Calculated properties

Task: estimate the r2SCAN+rVV10 result for orthorhombic P(010)/tetragonal Ca4As2O(001).
Answer: work of separation W_sep 0.712 J/m², shortest interatomic distance across the interface 2.99 Å and interface dipole potential 1.02 eV

Q: What does r2SCAN+rVV10 give for Pnma NiGe(001) on Pnma NiSi(001), fit 3?
A: The work of separation W_sep is 4.20 J/m², the shortest interatomic distance across the interface is 2.26 Å and the work function of NiGe minus that of NiSi is 0.112 eV.

Q: What does r2SCAN+rVV10 give for fcc Ni(100)/orthorhombic ScAlO3(100) (remark: this method failed a lab check: work of separation)?
A: The work of separation W_sep is 1.98 J/m².

Q: What does r2SCAN+rVV10 give for rhombohedral RbTbSe2(0001)/hexagonal MoSe2(0001)?
A: The work of separation W_sep is 0.230 J/m², the shortest interatomic distance across the interface is 3.46 Å and the interface dipole potential is -2.08 eV.

Task: estimate the r2SCAN+rVV10 result for Fm-3m Na2Se(110) on Fd-3m Si(110).
Answer: work of separation W_sep 0.882 J/m², shortest interatomic distance across the interface 2.44 Å and interface dipole potential -2.31 eV

Q: What does r2SCAN+rVV10 give for F-43m ZnS(110) on C2221 Y3TaO7(100)?
A: The work of separation W_sep is 0.844 J/m², the shortest interatomic distance across the interface is 1.92 Å and the interface dipole potential is 1.79 eV.

Q: What does r2SCAN+rVV10 give for Rh(111) on SnO2-ended BaSnO3(001) (cubic perovskite structure) (remark: this method failed a lab check: a work of adhesion's change between two substrates)?
A: The work of separation W_sep is 1.95 J/m², the effective work of adhesion min(W_sep, 2γ_metal) is 1.95 J/m² and the Young contact angle θY is 106 degrees.

Task: estimate the r2SCAN+rVV10 result for cubic Cs2TeCl6(100)/tetragonal Zr3GeO8(001).
Answer: work of separation W_sep 0.278 J/m², shortest interatomic distance across the interface 2.96 Å and interface dipole potential -1.72 eV